{"formula": "ErAgIn", "sg": "P-62m, no. 189", "xc": "DFT (PBEsol)", "formation energy [eV per atom]": -0.4}
{"formula": "Zn2Al2N2SO", "sg": "Pm, no. 6", "xc": "MS1", "formation energy [eV per atom]": -1.1}
{"formula": "AgAuBi8", "sg": "C222, no. 21", "xc": "MS2", "remark": "doubtful: it includes the strain energy of another functional's geometry", "formation energy [eV per atom]": 0.0}
{"formula": "TlNa4Cl5", "sg": "Immm, no. 71", "xc": "vdW-DF-cx", "formation energy [eV per atom]": -1.9}